DFT results

TiPtSe4 (P-3m1) | PBE+D3(BJ) | density 7.476 g/cm³ | mean distance to the nearest neighbour 2.537 Å | lattice constant a 3.638 Å | lattice constant c 10.83 Å | mean distance from the Ti site to its 6 nearest neighbours 2.576 Å
FeGeSi (Ima2), ferromagnetic | DFT-PBE (remark: doubtful: it includes the strain energy of another functional's geometry) | formation energy -0.09 eV/atom
KMgAs (P4/nmm) | DFT-PBEsol | shear modulus (Hill average) 19.39 GPa | Young's modulus (Hill average) 47.65 GPa | elastic constant C11 70.03 GPa | elastic constant C12 8.12 GPa | elastic constant C13 16.66 GPa
Ti2WRu3 (Cmmm) | DFT-PBE | density of states within about 0.2 eV of the Fermi level 1.016 states/eV per atom
BaSrScTaO6 (P4/nmm) | DFT-PBEsol (remark: doubtful) | hole mass (harmonic mean over directions) 1.251 m_e
Sn2CGe (R3m), uniaxially strained by +2% along [1-100] | DFT-PBEsol | volume 22.0 Å³/atom
ScTaCd2As2 (F222) | DFT (LDA) | volume 18.1 Å³/atom
WReS4, 2D sheet | RPBE | work function 4.23 eV
WNbS2Te2, sheet | DFT-PBEsol | lattice constant a 3.410 Å | lattice constant b 5.920 Å | mean distance to the nearest neighbour 2.515 Å | height between the outermost atoms 3.378 Å
CsNa3S2 (C2/m) | DFT-PBEsol | formation energy -1.03 eV/atom
GeBi2Sb2Se7 (P3m1), under +4.5% shear between [1-100] and [0001] | rev-vdW-DF2 | mean distance to the nearest neighbour 2.834 Å | shortest distance from Sb to its first shell of neighbours 2.798 Å | longest distance from Sb to its first shell of neighbours 3.026 Å
2H-ScCuO2 (P63/mmc), -2.4% biaxial strain in the (10-10) plane | rigid-ion Morse (force field) | lowest optical phonon at the zone centre (negative if imaginary) -43.05 cm⁻¹
PbCdHgSn2S5 (I4mm) | PET-OMAD-S (machine-learned potential) | volume 22.6 Å³/atom
MoSSe, sheet | DFT-PBE (remark: doubtful) | ionization potential 6.03 eV
Ba2PSbO6 (Fm-3m) | MACE-MPA-0 (machine-learned potential) | volume 13.8 Å³/atom
W3MoGeSi7 (I4mm), (110) plane strained biaxially by +1.5% | DFT-PBE | lattice constant a 4.602 Å | lattice constant c 16.06 Å | density 8.956 g/cm³ | mean distance to the nearest neighbour 2.635 Å | shortest distance from Si to its first shell of neighbours 2.614 Å | longest distance from Si to its first shell of neighbours 2.755 Å